Q: What does transition-state theory on r2SCAN+rVV10 give for the etch step (*O)2SiF2 + HF(g) → (*O)SiF3 + *OH (HF breaking the Si-O back bond; once the site has reacted with 2 HF) on dehydroxylated α-quartz SiO$_{2}$(0001) with siloxane bridges (1.44 nm² surface cell) (remark: this method missed its lab check on barriers)?
A: The log₁₀ of the barrier-crossing rate (s⁻¹ per free site) from the gas phase at 25 °C and 1 Torr is -6.4, the log₁₀ of the barrier-crossing rate (s⁻¹ per free site) from the gas phase at 250 °C and 1 Torr is -2.9, the log₁₀ of the barrier-crossing rate (s⁻¹ per free site) from the gas phase at 600 °C and 1 Torr is -1.0, the log10 of the rate constant in s⁻¹ for reaction from the adsorbed state at 25 °C is -1.2 and the log10 of the rate constant in s⁻¹ for reaction from the adsorbed state at 250 °C is 3.8.

Q: What does transition-state theory on r2SCAN+rVV10 give for the reaction GeH4(g) + NH2* → NH(GeH3)* + H2(g) (exchange with a surface group; the molecule's Ge atom gives one of its own H atoms to the leaving group, and takes the surface's) at a surface Al atom on otherwise clean AlN(10$\bar{1}$0) surface (N-H at a neighbouring site, 1.23 nm² periodic surface cell) (remark: not checked against measurements; a lower path may exist; the reference surface relaxed to a lower form; the surface rearranged as it relaxed)?
A: The log10 r (r in s⁻¹ per free site), from the gas phase at 1 Torr and 1100 °C is -3.4, the log10 r (r in s⁻¹ per free site), from the gas phase at 1 Torr and 1350 °C is -2.0, the log10 r (r in s⁻¹ per free site), from the gas phase at 1 Torr and 1600 °C is -0.9, the lg(k/s⁻¹), intermediate → TS, at 1100 °C is 2.8, the lg(k/s⁻¹), intermediate → TS, at 1350 °C is 4.6 and the lg(k/s⁻¹), intermediate → TS, at 1600 °C is 6.0.

Task: estimate the transition-state theory on rev-vdW-DF2//r2SCAN+rVV10 result for the reaction O-H* + InMe3 → O-InMe2* + CH4 (first ligand exchange) on hydroxylated h-La$_{2}$O$_{3}$(0001) with 10.0 OH/nm² (1.20 nm² surface cell) (remark: r2SCAN+rVV10 missed its lab check on barriers).
Answer: log10 r (r in s⁻¹ per free site), from the gas phase at 1 Torr and 200 °C 4.5, log10 r (r in s⁻¹ per free site), from the gas phase at 1 Torr and 300 °C 3.5, log10 r (r in s⁻¹ per free site), from the gas phase at 1 Torr and 400 °C 2.8, log10 of the rate constant in s⁻¹ from the adsorbed state at 100 °C 2.9, log10 of the rate constant in s⁻¹ from the adsorbed state at 200 °C 4.8 and log10 of the rate constant in s⁻¹ from the adsorbed state at 300 °C 6.1

Task: estimate the transition-state theory on HSE06-D3(BJ)//r2SCAN+rVV10 result for the reaction O-AlEt2* + H2O → O-AlEt(OH)* + C2H6 (co-reactant's ligand exchange; following O-H* + AlEt3 → O-AlEt2* + C2H6; the grafted Al is bonded to one O and one OH of the surface) on hydroxylated m-HfO$_{2}$($\bar{1}$11) with 2.3 terminal and 2.3 bridging OH per nm² (1.31 nm² supercell) (remark: r2SCAN+rVV10 missed its lab check on barriers; a higher saddle may lie on the way; the barrier may be largely the molecule's release from another site).
Answer: log10 of the barrier-crossing rate in s⁻¹ per vacant site from the gas phase at 400 °C and 1 Torr 3.7, log10 of the rate constant (s⁻¹) for reaction from the adsorbed state at 100 °C -1.1, log10 of the rate constant (s⁻¹) for reaction from the adsorbed state at 200 °C 1.8, log10 of the rate constant (s⁻¹) for reaction from the adsorbed state at 300 °C 3.7 and log10 of the rate constant (s⁻¹) for reaction from the adsorbed state at 400 °C 5.1

Task: estimate the transition-state theory on rev-vdW-DF2//r2SCAN+rVV10 result for the reaction O-H* + Si2Cl6 → O-Si(SiCl3)Cl2* + HCl (first ligand exchange; SiCl3 = trichlorosilyl) on GaN(0001), with OH on three in four of the top Ga atoms and H2O on the rest (1.05 nm² cell) (remark: r2SCAN+rVV10 missed its lab check on barriers; the polar slab has an unscreened field).
Answer: log10 r (r in s⁻¹ per free site), from the gas phase at 1 Torr and 100 °C -3.7, log10 r (r in s⁻¹ per free site), from the gas phase at 1 Torr and 200 °C -3.0, log10 r (r in s⁻¹ per free site), from the gas phase at 1 Torr and 300 °C -2.6 and log10 r (r in s⁻¹ per free site), from the gas phase at 1 Torr and 400 °C -2.2

Task: estimate the transition-state theory on HSE06-D3(BJ)//r2SCAN+rVV10 with a ωB97M-V cluster correction result for the etch step (*Ge)2GeF2 + H2O(g) → (*Ge)GeF2(OH) + *GeH (H2O breaking the Ge-Ge back bond; once the site has reacted with 1 F2) on Ge(111), with one F on each top Ge atom (1.25 nm² cell) (remark: r2SCAN+rVV10 missed its lab check on barriers; an adsorbed atom starts beneath the surface).
Answer: log₁₀ of the barrier-crossing rate (s⁻¹ per free site) from the gas phase at 25 °C and 1 Torr -10.8, log₁₀ of the barrier-crossing rate (s⁻¹ per free site) from the gas phase at 250 °C and 1 Torr -5.2, log₁₀ of the barrier-crossing rate (s⁻¹ per free site) from the gas phase at 600 °C and 1 Torr -2.1, log10 of the rate constant in s⁻¹ for reaction from the adsorbed state at 25 °C -7.0, log10 of the rate constant in s⁻¹ for reaction from the adsorbed state at 250 °C 1.4 and log10 of the rate constant in s⁻¹ for reaction from the adsorbed state at 600 °C 5.9

Q: What does transition-state theory on rev-vdW-DF2//r2SCAN+rVV10 give for the reaction PH3(g) → PH2* + H* (dissociative adsorption) at two bonded surface atoms (bare C and bare C) on otherwise H-covered diamond(110) (1.07 nm² cell) (remark: r2SCAN+rVV10 missed its lab check on barriers)?
A: The log10 r (r in s⁻¹ per free site), from the gas phase at 1 Torr and 700 °C is 3.5, the log10 r (r in s⁻¹ per free site), from the gas phase at 1 Torr and 900 °C is 3.7 and the log10 r (r in s⁻¹ per free site), from the gas phase at 1 Torr and 1100 °C is 3.8.

Task: estimate the transition-state theory on HSE06-D3(BJ)//r2SCAN+rVV10 with a ωB97M-V cluster correction result for the reaction N-Ta(NH2)(NMe2)3* + NH3 → N-Ta(NH2)2(NMe2)2* + HNMe2 (co-reactant's ligand exchange; following N-H* + Ta(NMe2)5 → N-Ta(NMe2)4* + HNMe2 and then N-Ta(NMe2)4* + NH3 → N-Ta(NH2)(NMe2)3* + HNMe2; the grafted Ta is bonded to one NH of the surface) on β-phase Si$_{3}$N$_{4}$(0001) at coverages of 6.0 NH$_{2}$ nm⁻² and 6.0 NH nm⁻² (1.50 nm² supercell) (remark: r2SCAN+rVV10 missed its lab check on barriers).
Answer: log10 of the barrier-crossing rate in s⁻¹ per vacant site from the gas phase at 100 °C and 1 Torr -4.0, log10 of the barrier-crossing rate in s⁻¹ per vacant site from the gas phase at 200 °C and 1 Torr -2.8, log10 of the barrier-crossing rate in s⁻¹ per vacant site from the gas phase at 300 °C and 1 Torr -2.0, log10 of the barrier-crossing rate in s⁻¹ per vacant site from the gas phase at 400 °C and 1 Torr -1.4, log10 of the rate constant (s⁻¹) for reaction from the adsorbed state at 100 °C 2.3 and log10 of the rate constant (s⁻¹) for reaction from the adsorbed state at 200 °C 4.5